r2SCAN on HSE06 geometries run on zinc-blende GaAs (F-43m), interstitial W, charge +3, spin 3/2, about Td symmetry, nucleus: As with 4 Ga at 2.37 to 2.47 Å, 5.06 Å from the atom with the most spin, mean of 4 alike finished: quadrupole coupling constant e²qQ/h of ⁷⁵As = 75.7 MHz, integrated spin magnetization in the atom's Voronoi volume = 0.018 electrons